HCl on F-terminated monoclinic ZrO<sub>2</sub>(-111), 18.0 F per nm², molecularly adsorbed at 0.75 per nm² by r2SCAN+rVV10 (remark: the surface is metastable, as it has a lower form; a bond of the surface opens) → shortest Cl_ads–Zr_surf bond distance 3.04 angstrom, Cl-H(ads)···F hydrogen bond length (shortest, H···F) 1.74 angstrom, largest Δd(Cl-H) on adsorption 0.023 angstrom